Simulation summary

ZnPbO2 (space group P4mm), ultrathin sheet, 1L
functional: SevenNet-0 (machine-learned potential)
remark: doubtful: it includes the strain energy of another functional's geometry
formation energy: -1.1 eV per atom

Ni4YAs2 (space group P4_2/mnm), (001) surface plane, 7.5 Å thin film
functional: hybrid DFT (HSE06)
remark: doubtful: it includes the strain energy of another functional's geometry
surface energy: 1.6 J/m²

NiCo2Te6 (space group P-31m)
functional: HISS+SOC
calculated band gap: 0.0 eV

YInSe2 (space group R3m)
functional: EV93
calculated band gap: 0.8 eV

Po4S5O3 (space group P-43m)
functional: PET-MAD-S 1.6 (machine-learned potential)
highest zone-centre vibration of the computed cell: 299.4 cm⁻¹

Al2Pt2Co2NbTi (space group C222)
functional: DFT-PBEsol
net magnetic moment: 0.1 μB per atom

AuLaS2 (space group C2/m), (010) surface plane, 11.5 Å thin film
functional: DFT (r2SCAN)
surface energy: 0.5 J/m²

PdIrSr2O6 (space group P-1), neutral Li interstitial (Li_i), calculated in a cell of 30 atoms
functional: DFT-PBEsol
density of states within about 0.4 eV of the Fermi level: 0.418 states/eV per atom
spin polarisation near the Fermi level: -30.22 %
net spin moment of the cell: 7.402 μB
largest spin moment on one atom: 0.961 μB

ZrIrPt2 (space group P4/mmm), neutral Pt vacancy, 32-atom cell
functional: DFT (r2SCAN)
mean outward shift of the defect site's first shell of neighbours: -0.041 Å
largest shift of a host atom: 0.095 Å

kesterite-type ZnCu2GeTe4
functional: HISS
calculated gap between filled and empty levels: 1.036 eV

minium (lead tetroxide), P atom occupying an O lattice site (PO) (site 2 of 2), substituted fraction x = 1/16
functional: hybrid DFT (HSE06)
remark: doubtful: it includes the strain energy of another functional's geometry
substitution energy: 4.1 eV

Zn3HgCd2Se6 (space group P3m1), neutral H interstitial (H_i), calculated in a cell of 36 atoms
functional: DFT (r2SCAN)
remark: doubtful: the moment doesn't fit the electron count, so bands are partly filled on this k-mesh
net spin moment of the cell: 0.778 μB
largest spin moment on one atom: 0.126 μB